We ran r²SCAN on BaMnAl4 [#51] and found that its ρλ along the worst axis is 207 ×10⁻¹⁶ Ω m².

When melilite-type Eu2P3N7 is calculated with r²SCAN, the ρλ along the worst axis is 259 ×10⁻¹⁶ Ω m² and the degree of transport spin polarisation is 100 %.